amorphous Ga-Zn mixed oxide with a molar Ga-to-Zn ratio of 2:1, Ga atom (bonded to 4 O; 3.49 Å from the defect) at an O vacancy (charge +2; the missing O was bonded to 2 Ga and 1 Zn; nearest metals Ga at 1.9 Å, Ga at 2.2 Å, Zn at 2.5 Å, Ga at 3.4 Å and Ga at 3.5 Å) by HSE06 on r2SCAN geometries (remark: such values missed their lab check; a learned potential made the glass) => ⁷¹Ga quadrupolar coupling constant C_Q -12.2 MHz
amorphous In-Ga mixed oxide with a molar In-to-Ga ratio of 1:5, Ga atom (bonded to 4 O; 3.85 Å from the defect) at an O vacancy (charge +2; the missing O was bonded to 3 Ga; nearest metals Ga at 2.1 Å, Ga at 2.3 Å, Ga at 2.7 Å, Ga at 2.7 Å and Ga at 3.8 Å) by r2SCAN (remark: such values missed their lab check; a learned potential made the glass) => ⁷¹Ga quadrupolar coupling constant C_Q -22.0 MHz, EFG asymmetry parameter η 0.59
amorphous Ga2O3, Ga atom (bonded to 5 O at 1.90 to 2.00 Å), defect-free, quenched sample 7 by r2SCAN (remark: such values missed their lab check; a learned potential made the glass) => ⁷¹Ga quadrupolar coupling constant C_Q 17.9 MHz, EFG asymmetry parameter η 0.45
amorphous Ga-Zn mixed oxide with a molar Ga-to-Zn ratio of 5:1, Ga atom (with a share of the trapped electrons; neighbours O at 1.84, 1.86 and 1.89 Å; nearest metal Ga at 2.83 Å; 1.71 Å from the defect) at an O vacancy (charge 0; the missing O was bonded to 2 Ga and 1 Zn; nearest metals Zn at 1.6 Å, Ga at 1.7 Å, Ga at 1.7 Å, Ga at 3.2 Å and Ga at 3.7 Å) by HSE06 on r2SCAN geometries (remark: such values missed their lab check; a learned potential made the glass) => ⁷¹Ga quadrupolar coupling constant C_Q 21.3 MHz, EFG asymmetry parameter η 0.58